When the (010) facet of orthorhombic SmTiO3 (terminated by half a layer of SmO, with O beneath, from the bulk band edges) is calculated with r²SCAN+U (remark: 4f levels left out), the ionization potential is 2.48 eV.
When the (110) surface of Ag2CdSiTe2Se2 (space group C2) (ending in half a plane of Cd over Te, from the bulk band edges) is calculated with r²SCAN+rVV10, the ionization potential is 5.22 eV.
We ran r²SCAN on the (100) facet of Cu2HfTe3 (space group C2/m, No. 12) (Cu-terminated, with Te beneath, from the bulk band edges) and found that its ionization potential is 4.54 eV.
When the (011) facet of BaSnS3 (space group Pnma, No. 62) (Ba-terminated, with S beneath, from the bulk band edges) is calculated with HSE06, the ionization potential is 5.58 eV.
When the (11-1) facet of Bi2Te2O7 (space group C2/m, No. 12) (BiO2-terminated, with Te beneath, from the bulk band edges) is calculated with r²SCAN, the ionization potential is 5.45 eV.
When the (001) facet of CaCrP2O7 (space group P-1, No. 2) (O-terminated, with O beneath, from the bulk band edges) is calculated with HSE06, the ionization potential is 6.53 eV.
We ran HSE06 on the (100) facet of Cs2MgCl4 (space group Pnma, No. 62) (Cs-terminated, with half a layer of Cl and Cs beneath, from the bulk band edges) and found that its ionization potential is 6.86 eV.
We ran r²SCAN on the (100) facet of Heusler Ru2CrGe (CrGe-terminated, with 2 Ru beneath, from the bulk band edges) and found that its ionization potential is 3.09 eV.
When the (01-12) surface of Al2S3 (space group R-3c) (ending in S over Al, from the bulk band edges) is calculated with HSE06, the ionization potential is 6.81 eV.
We ran HSE06 on the (100) facet of layered antiperovskite Na4OI2 (Na4OI2-terminated, with Na4OI2 beneath, from the bulk band edges) and found that its ionization potential is 5.29 eV.
When the (100) surface of RbAlF4 (space group P4/mbm) (ending in F over RbAlF2, from the bulk band edges) is calculated with HSE06, the ionization potential is 9.45 eV.
We ran HSE06 on the (011) facet of zinc fluoride (ZnF2) (space group Pbcn, No. 60) (F-terminated, with Zn beneath, from the bulk band edges) and found that its ionization potential is 9.87 eV.
We ran r²SCAN on the (001) facet of SrAgVO4 (space group P2_1/m, No. 11) (O-terminated, with Ag and V beneath, from the bulk band edges) and found that its ionization potential is 6.74 eV.
We ran HSE06 on the (10-1) facet of TaVO5 (space group P2_1/c, No. 14) (O-terminated, with O, O, V, V, O and TaO3 beneath, from the bulk band edges) and found that its ionization potential is 9.93 eV.
We ran HSE06 on the (001) surface of Ba2ReO5 (space group Pnma) (ending in Ba over O, from the bulk band edges) (remark: The ionisation energy lies outside the usual range, so it may be wrong) and found that its ionization potential is 2.31 eV.
When the (110) facet of CuGaTeSe (space group I2_12_12_1, No. 24) (CuGaSe2-terminated, with CuGaTe2 beneath, from the bulk band edges) is calculated with HSE06, the ionization potential is 5.38 eV.